## GaAlBi2 (R3m), (11-20) surface, 4.5 Å film
N12 results
valence band maximum below the vacuum level: 4.17 eV

## trigonal ZrVAt<sub>6</sub> (P-31m), neutral Zr interstitial (Zr<sub>i</sub>), 24-atom supercell, elemental reference states
HSE06+D3(BJ) results
remark: doubtful: it includes the strain energy of another functional's geometry
ΔE<sub>f</sub>: 0.66 eV

## Y3Zn2Ga, (110) film, about 8 Å thick
r²SCAN results
N(E) within ~0.2 eV of E<sub>F</sub>: 0.700 states/eV per atom

## (11-20)-oriented rhombohedral SrIn<sub>2</sub>P<sub>2</sub> surface (R-3m), slab thickness = 6.1 Å
PBEsol results
surface energy γ: 0.85 J m-2

## (001)-oriented monoclinic Ca<sub>2</sub>FeN<sub>2</sub> surface (C2/m), slab thickness = 22.5 Å
HSE06 results
remark: not the ground state
total magnetic moment per atom: 0.50 μB/atom

## tetragonal RbScF<sub>2</sub>Cl<sub>2</sub> (P4/mmm)
LDA results
incompressibility: 53 GPa

## tetragonal Ba<sub>2</sub>CuZn<sub>3</sub>Sn<sub>4</sub> (P-4m2), neutral He interstitial (He<sub>i</sub>), 30 atoms per supercell
r²SCAN results
maximum atomic displacement in the host lattice: 0.084 Å

## Pt3Al (P4/mbm), Ag substituting for Al, 1 in 8
GAM results
remark: doubtful: it includes the strain energy of another functional's geometry
substitution energy: 3.03 eV

## Au4Ag (C2/m), (110) surface, 6.9 Å film
r²SCAN results
work function: 5.04 eV

## trigonal Ti<sub>2</sub>W<sub>7</sub> (P-3m1), Ta on the W site (Ta<sub>W</sub>) (next to 4 Ti and 10 W), site fraction 1/28
HSE06 results
remark: doubtful: it includes the strain energy of another functional's geometry
substitution energy: 0.10 eV

## Pb2AsI (R3m), neutral H interstitial, 28-atom cell, from the pure elements
r²SCAN results
ΔE<sub>f</sub>: 0.65 eV

## rhombohedral Rb₂KAg₃Sb₂ (R-3m, rhombohedral), neutral K on the Rb site, 32 atoms per supercell
r²SCANh results
calculated width of the largest electronic gap close to E<sub>F</sub>: 1.937 eV
calculated gap between the highest occupied and lowest unoccupied levels: 1.937 eV